Calculated properties

Within PBE0, BaV6O11 (space group P63/mmc) is found to have a theoretical direct band gap of 2.51 eV. thulium phosphate (space group I41/amd, #141) was studied in r²SCAN0 (remark: 4f levels left out), where its theoretical Eg equals 9.50 eV. Within r²SCAN0, cubic Laves phase LaAl2 (space group Fd-3m) is found to have a bulk modulus B of 72 GPa. Measurements on it find a bulk modulus of 69 GPa. aluminum tribromide (space group P21/c, #14) was studied in optB86b-vdW, where its lattice constant a equals 7.455 Å, its lattice parameter b equals 6.906 Å, its length of lattice vector c equals 10.067 Å and its angle β between lattice vectors a and c equals 96.70 degrees.